Calculated properties

[Boltzmann equation in PET-MAD, on a structure that the potential relaxed and DFT didn't] Sr2BiPO6 (space group Cmc2_1), temperature: 300: Tr(κ_L)/3 at room temperature (BTE, ML interatomic potential) = 1.59 W m-1 K-1, κ_ph at room temperature along the most thermally conductive direction, from the BTE using a machine learning potential (MLP) = 2.85 W m-1 K-1, smallest eigenvalue of κ_lat (ML potential, phonon BTE, T = 300 K) = 0.72 W m-1 K-1, ratio of largest to smallest principal lattice thermal conductivity at room temperature from the phonon Boltzmann equation with a machine-learnt potential = 3.95, MLIP-BTE average κ_lat at room temperature with no isotope scattering = 1.59 W m-1 K-1, mode-averaged relative phonon linewidth ⟨Γ/ω⟩ (MLFF + BTE, 300 K) = 3.9 %
[DFT-r2SCAN] Cs2KSc3Zr2S10 (space group Cm): ion-clamped dielectric constant = 5.24